Crystal; System; Theory; Wiberg bond index of the Sn–O bond to the leaving group; IAO-derived charge of the tin center [e]; IAO atomic charge on the departing O atom [e]; Sn-O Wiberg bond order (forming bond)
second transition state in the aqueous cleavage of the Sn-O bond of Sn(OH)3-OZn(OH)(H2O)2 (a cluster model of an oxide of In, Ga, Zn or Sn, such as IGZO or ITO) by oxalic acid; "3 further explicit waters, etchant at 1 mol/L, a path on which the metal first binds the new group; at this point: Sn-O forms"; ωB97M-V/SMD//B3LYP-D4; 0.55; 1.96; -0.94; 0.07